Task: estimate the r²SCAN result for the (20-21) surface of TaNbC2 [P63/mmc].
Answer: surface energy per unit area 2.62 J/m^2